YCuP (I41md), (110) facet, 6.9 Å thick layer / r²SCAN / electronic DOS in a window of about ±0.2 eV centered on the Fermi energy 0.424 states/eV per atom
Na4UO5 (I4/m), neutral oxygen vacancy (5-fold site), simulation box of 40 atoms / DD-r2SCANH / calculated E_LUMO − E_HOMO 2.168 eV / net μ_spin per cell 2 Bohr magnetons / largest single-site spin moment (m_max) 1.034 Bohr magnetons
Au2Sn (I4/mmm), (101) facet, 6.8 Å thick layer / r²SCAN / calculated band gap 0.00 eV
CaAu2GaGe (P4/nmm), (100) facet, 4.3 Å thick layer / r²SCAN / work function 3.78 eV